First-principles data

crystal  system  functional  remark  result
cyclo[C(CHC)CHCHCHCH](ads) + O(ads) → cyclo[C(CHC)CCHCHCH](ads) + OH(ads) on Ru(0001)  -  harmonic transition-state theory on optB88-vdW//rev-vdW-DF2  the same calculation in rev-vdW-DF2 missed its lab check on barriers  common logarithm of the rate constant of the forward reaction in s⁻¹ per site, at 200 °C and unit coverages -6.7; common logarithm of the rate constant of the forward reaction in s⁻¹ per site, at 300 °C and unit coverages -3.3; common logarithm of the rate constant of the forward reaction in s⁻¹ per site, at 400 °C and unit coverages -0.9; log10 of the reverse rate constant in s⁻¹ at 300 °C, per site at unit coverages 8.0
reaction Mo((CH3)3CN)2(N(CH3)2)2* → Mo((CH3)3CN)2(CH3NCH2)(N(CH3)2)* + H* on Mo(111)  -  harmonic transition-state theory on optB88-vdW//rev-vdW-DF2  the same calculation in rev-vdW-DF2 missed its lab check on barriers  log10 k_fwd (s⁻¹) at 200 °C 11.9; log10 k_fwd (s⁻¹) at 300 °C 12.0; log10 k_fwd (s⁻¹) at 400 °C 12.1; log10 of the reverse rate constant in s⁻¹ at 300 °C, per site at unit coverages 3.6; log10 of the reactive sticking probability at 300 °C 0.0
elementary step CHCH(O)CHC* + O* → CCHCH(C)O* + OH* on Ir(111)  -  harmonic transition-state theory on optB88-vdW//rev-vdW-DF2  the same calculation in rev-vdW-DF2 missed its lab check on barriers; a much lower path may exist  common logarithm of the rate constant of the forward reaction in s⁻¹ per site, at 200 °C and unit coverages -1.9; common logarithm of the rate constant of the forward reaction in s⁻¹ per site, at 300 °C and unit coverages 0.8; common logarithm of the rate constant of the forward reaction in s⁻¹ per site, at 400 °C and unit coverages 2.7; log10 of the reverse rate constant in s⁻¹ at 300 °C, per site at unit coverages 3.4
surface reaction CHCHC_ads → CCHC_ads + H_ads on Rh(111) with 7.9 × 10¹⁴ cm⁻² of preadsorbed O  1.01 nm² of surface per periodic cell  harmonic transition-state theory on rev-vdW-DF2  this method missed its lab check on clean surfaces' barriers; the layer rearranges into a higher form than its reference, and a lower one may exist; the search may have missed a lower arrangement of the layer  log10 k_fwd (s⁻¹) at 200 °C 3.3; log10 k_fwd (s⁻¹) at 300 °C 5.0; log10 k_fwd (s⁻¹) at 400 °C 6.2; log10 of the reverse rate constant in s⁻¹ at 300 °C, per site at unit coverages 9.8
scission of AlFI* into AlI* and F* on γ-TiAl(110) terminated by Al  -  harmonic transition-state theory on RPBE//rev-vdW-DF2  -  log10 k_fwd (s⁻¹) at 200 °C 7.8; log10 k_fwd (s⁻¹) at 300 °C 8.7; log10 k_fwd (s⁻¹) at 400 °C 9.4; log10 of the reverse rate constant in s⁻¹ at 300 °C, per site at unit coverages 11.5